Computed values

compound, system, method, remark, "O K-edge XANES onset shift (same atom, with defect minus without) [eV]", "ΔE_centroid (O K-edge XAS, relative to the same atom without the defect) [eV]"
"a-InGaZnO4 (low density, 5.24 g/cc)", "O atom (neighbours Zn at 1.92 Å (which has 4 O), In at 2.07 Å (4 O), In at 2.12 Å (4 O); 1.87 Å from the defect) at an O vacancy (charge +2; the missing O was bonded to 1 In, 1 Ga and 1 Zn; nearest metals Zn at 1.8 Å, In at 2.3 Å, Ga at 2.5 Å, Ga at 3.5 Å and In at 4.0 Å)", LAK with a full core hole on r2SCAN geometries, such values missed their lab check; a learned potential made the glass; includes a lasting rearrangement of the glass, 0.74, -0.39
a-In-Zn-O (cation ratio In:Zn = 1:1), "O atom (neighbours In at 2.02 Å (which has 5 O), In at 2.05 Å (5 O), Zn at 2.09 Å (5 O), Zn at 2.33 Å (5 O); 2.54 Å from the defect) at an O vacancy (charge +2; the missing O was bonded to 3 In and 1 Zn; nearest metals Zn at 1.8 Å, In at 2.5 Å, In at 2.7 Å, In at 2.7 Å and Zn at 3.0 Å)", r2SCAN with half a core hole, such values missed their lab check; a learned potential made the glass; includes a lasting rearrangement of the glass, -0.28, 0.12
a-Ga-Zn-O (cation ratio Ga:Zn = 1:1), "O atom (neighbours Ga at 1.90 Å (which has 4 O), Zn at 1.99 Å (4 O), Zn at 2.15 Å (5 O), Zn at 2.21 Å (4 O); 2.55 Å from the defect) at an O vacancy (charge 0; the missing O was bonded to 2 Ga and 1 Zn; nearest metals Zn at 1.5 Å, Ga at 1.6 Å, Ga at 2.5 Å, Zn at 3.0 Å and Ga at 3.3 Å)", r2SCAN with half a core hole, such values missed their lab check; a learned potential made the glass, -0.06, -0.53
"amorphous multicomponent oxide with In, Ga and Zn cations in a mole ratio of 5:1:6", "O atom (of a hydroxyl; neighbours In at 2.18 Å (which has 5 O), In at 2.22 Å (6 O), In at 2.55 Å (6 O); H at 0.971 Å; 0.97 Å from the defect) at interstitial H (charge +1; as a hydroxyl; nearest metals In at 2.6 Å, In at 2.7 Å, In at 2.7 Å, Zn at 2.9 Å and Ga at 2.9 Å)", r2SCAN with a full core hole, such values missed their lab check; a learned potential made the glass; includes a lasting rearrangement of the glass, 2.15, 0.88